Calculated properties

Compound, Symmetry, Method, Remark, Result
PtGeSi, "F4̄3m, No. 216", SCAN, -, cell volume per atom 16 Å³ per atom
Ag₃SbS₂Se₂, "C2, No. 5", PBEsol, -, formation enthalpy -0.1 eV atom⁻¹
SrLaAgIn, "F4̄3m, No. 216", HSE06, doubtful: it includes the strain energy of another functional's geometry, formation enthalpy -0.4 eV atom⁻¹
InPO4, I41/amd, TASK, -, hole eff. mass (directional harmonic avg.) 6.242 m_e